First-principles data

DFT (r2SCAN) gives sulvanite Cu3NbSe4 (P-43m) a modulus of rigidity of 25 GPa and a Young modulus of 61 GPa. r²SCAN+rVV10 gives the (001) surface of AgHg2InSe4 (I-42m) a valence band maximum below the vacuum level of 5.5 eV. hybrid DFT (HSE06) predicts that wurtzite ZnTe has an electron Fermi-surface complexity factor calculated with the HSE06 hybrid functional of 1, a HSE06 electron effective mass along the lightest direction of 0.11 m_e, an effective mass m* of electrons along the axis of largest mass from the HSE06 hybrid functional of 0.14 m_e, a min[E_CB2(k) − E_CB1(k)] for k near the CBM (HSE06) of 0.06 eV, an assured HSE06 conduction-band complexity factor of 1 and an assured m*_DOS,e (HSE06) of 0.12 m_e. DFT (r2SCAN) gives Mg₂OS (Pmmn) a theoretical density of 2.90 g/cm³, an energy relative to competing phases of 68 meV/atom and a cohesive energy (E_coh) of 4.56 eV per atom. PBE0 predicts that Dy₂Pt₂O₇ (Fd3̄m) (remark: without LO-TO splitting) has an ω_max(Γ) of 732 cm^-1. r²SCAN, with independent particles predicts that scheelite-type BaWO4 (I41/a) (gap: own, wavelength: 2000, height: 400) has a n_max at 2000 nm of 1.96. an index that was given by hand predicts that AgAu₇ (Fm3̄m) (gap: HSE06) (remark: with an index that was given by hand) has a mask's best-focus shift between two pitches of 8.6 nm, a layer thickness d (OD = 3, λ = 193 nm) of 73 nm, an image contrast of the mask's dense lines of 96.3 %, a film RI at 193 nm of 1.40 and an Im(ñ) of the film at 193 nm of 1.50. DFT (r2SCAN) predicts that V₈Sn (I4/mmm) has an ω_log (r2SCAN) of 19.5 meV, a London magnetic penetration depth of the defect-free crystal from r2SCAN of 82 nm, a ξ_clean (r²SCAN) of 11 nm, a r2SCAN superconducting gap anisotropy on the Fermi surface of 35 % and a r2SCAN-calculated λ × mean-squared phonon energy of 516 meV². Boltzmann equation in PBEsol predicts that Zn2SiS4 (I-42m) (temperature: 300) has an average lattice thermal conductivity at 300 K from the Boltzmann transport equation (PBEsol) of 12.07 W/(m·K), a lowest directional κ_L at 300 K from the PBEsol phonon Boltzmann transport equation of 10.83 W/(m·K), a PBEsol-BTE phonon thermal conductivity anisotropy factor (maximum/minimum) at T = 300 K of 1.34, an average phonon linewidth-to-frequency ratio at 300 K from the Boltzmann transport equation with PBEsol of 1.52 % and a relative contribution of phonon coherences to the lattice thermal conductivity at 300 K (BTE, PBEsol) of 0.77 %. r²SCAN+rVV10 gives La4As3S (Cmmm) a cell volume per atom of 28 Å3/atom. hybrid DFT (HSE06) gives wurtzite MgTe (P63mc) a calculated E_g of 3.3 eV. In the lab, it shows a band gap of 3.49 eV (β, wurtzite, direct). HSE06, with r²SCAN's spin-orbit correction gives SbSeI (Pnma) a calculated photodiode E_g of 1.80 eV. r²SCAN+rVV10 gives CuMgInTe3 (I-42d) a magnetic moment of 0.0 μB/atom. DFT (PBEsol) gives the (102) surface of FeB-type HfB (Pnma) a WF of 4.1 eV. DFT (r2SCAN) gives MgCr₂Se₄ (C2/m) a modulus of rigidity of 36 GPa and a Young modulus of 91 GPa. r²SCAN+rVV10 predicts that YCuIn₂ (Cmcm) has a modulus of rigidity of 42 GPa and a Young modulus of 108 GPa. DFT (r2SCAN) gives AgGaGeO4 (R3c) (remark: without LO-TO splitting) an ω_max(Γ) of 922 cm^-1. DFT (r2SCAN) gives the (001) face of TiW₂ (Fmmm) a specific surface energy of 2.8 J/m2. Eliashberg theory (on r²SCAN's linear response, with PBEsol's spin-orbit correction) predicts that GeSbTe₃ (R3m) has a Sommerfeld coefficient γ (r2SCAN, SOC-corrected where applicable) of 9.28 mJ/(mol K²), an anisotropic Eliashberg T_c (r2SCAN, with any spin-orbit correction) of 1.2 K, a λ of 0.59, an isotropic Eliashberg T_c of 1.1 K, a London magnetic penetration depth of the defect-free crystal (r2SCAN plus any SOC correction) of 71 nm and a ξ_0 (clean limit, r2SCAN + any SOC correction) of 434 nm. r²SCAN+rVV10 predicts that orthorhombic Ca₂Si (Pnma) has a cell volume per atom of 27 Å3/atom. DFT (r2SCAN) gives La₃Pd₇Ge₄ (C2/m) a hyperbolic window width ΔE of 0.00 eV, a chroma C* of 3, a CIELAB lightness of 76, a colour coordinate a* of -2, a yellowness (b*) of 2 and a plasma energy (minimum over polarisation directions) of 2.33 eV. DFT (r2SCAN) gives the (102) face of YMoC₂ (Pnma) a WF of 3.3 eV. r²SCAN+rVV10 gives SrGaGeH (P3m1) a K_0 of 55 GPa. linear response in PBEsol gives Hf4GaSi (P4/mcc) a λ of 0.36. DFT (r2SCAN) gives 4H-CdTe (P63mc) a calculated E_g of 1.2 eV. In experiments on CdTe (β, F-43m), the band gap is 1.44 eV (300 K). perturbation theory (r²SCAN) predicts that rhombohedral BiAlO₃ has an ε_inf specified in the AMSET settings of 5.4. DFT (r2SCAN) gives the (021) face of ScTe₅ (Cmcm) a WF of 5.3 eV. DFT (r2SCAN) predicts that GaAl₂N₃ (Cm) has a magnetic moment of 0.0 μB/atom. DFT (r2SCAN) predicts that the (001) face of Ca₃Ti₂O₇ (Cmc2₁) has a specific surface energy of 1.1 J/m2. linear response in r²SCAN gives In₃S₄ (Fd3̄m) a r2SCAN e-ph coupling parameter λ (incl. SOC correction, if any) of 1.47. hybrid DFT (HSE06) predicts that AlSb (temperature: 300) has a lattice thermal conductivity (LTC) along the highest-LTC direction, HSE06-BTE, 300 K of 60.57 W/(m·K), an average isotopically pure lattice thermal conductivity at 300 K (BTE, HSE06) of 63.84 W/(m·K), a relative contribution of four-phonon processes to the scattering of heat-carrying modes at 300 K, from the Boltzmann transport equation with HSE06 of 22.9 %, a HSE06 BTE mean free path Λ_50 at 50% thermal conductivity accumulation at 300 K of 339.4 nm, a lattice thermal conductivity along the a axis at 300 K from the Boltzmann transport equation with HSE06 of 60.57 W/(m·K) and a HSE06-BTE κ_l ∥ b at 300 K of 60.57 W/(m·K). In experiments on it, the thermal conductivity is 0.57 W/(cm K) (cubic, 300 K). DFT (r2SCAN) predicts that Zr₄Os₂N (Fd3̄m) has a spin polarization of the current (negative for minority spin) of 0.00 %, a lowest Drude plasma frequency in any crystal direction of 1.62 eV, an intraband plasma frequency maximised over crystal directions of 1.62 eV, a ρλ of 48.8 10⁻¹⁶ Ω m², a best-axis ρλ product of 48.8 10⁻¹⁶ Ω m² and a product of bulk resistivity and mean free path along the least favourable axis of 48.8 10⁻¹⁶ Ω m².